With HSE06 + SOC, we obtain for the InP/GaSb0.625P0.375 interface (substrate: InP(110)) an electron barrier from the first layer into the second of 0.390 eV, a hole barrier from the first layer into the second of -0.834 eV, a calculated first layer's gap of 1.384 eV and a calculated second layer's gap of 0.940 eV.
Calculations on a Rh(111) coating on AlF3(01−12) with r2SCAN+rVV10 with HSE06 band edges yield an electron barrier of 2.25 eV.
With r2SCAN+rVV10, we obtain for tetragonal PaAs2(001) on top of monoclinic Al2O3(100) a shortest distance across of 3.18 Å and an interface dipole of -0.14 eV.
Calculations on the a-HfO2–Rh interface with r2SCAN meta-GGA (remark: a learned potential made the glass) yield a work function of the parted electrode of 4.765 eV and a unrelaxed work of separation of 1.799 J/m².